Calculated properties

Calculations on KAlS2 (C2/c) with MS-PBEl yield a directionally averaged hole effective mass (harmonic mean) of 2.507 mₑ.
With GGA-PBEsol, we obtain for MgGa2Se2Te2 (C2) a directionally averaged hole effective mass (harmonic mean) of 0.265 mₑ, a modulus of rigidity (Hill average) of 17.17 GPa, an E_VRH of 43.90 GPa, a ν_H of 0.279, a longitudinal acoustic velocity (polycrystalline average) of 3.399 km/s and a transverse acoustic velocity v_T in polycrystalline form of 1.883 km/s.
With OFR2, we obtain for Pb4Sn2Te3Se3 (C2/m) (remark: doubtful: the gap is so narrow that the bands may be inverted) a directionally averaged hole effective mass (harmonic mean) of 0.113 mₑ.
Calculations on ordered ZnSe0.2Te0.8 (I-4m2) with r²SCAN yield a directionally averaged hole effective mass (harmonic mean) of 0.251 mₑ.
Calculations on ZnCdSn2S2Cl4 (C2/m) with MS-B86bl yield a directionally averaged hole effective mass (harmonic mean) of 1.515 mₑ.
With mTASK, we obtain for magnesium boronitride (P4/mmm) (remark: doubtful) a directionally averaged hole effective mass (harmonic mean) of 0.980 mₑ.
Calculations on ordered Zn0.75Cd0.25S (Pm) with r²SCAN yield a directionally averaged hole effective mass (harmonic mean) of 0.490 mₑ and an enthalpy of mixing ΔH_mix from the R3m end members CdS and ZnS of 19.37 meV atom⁻¹.
With LDA, we obtain for a sheet of TeSe2 (C2/m) (2 layers) a directionally averaged hole effective mass (harmonic mean) of 0.291 mₑ.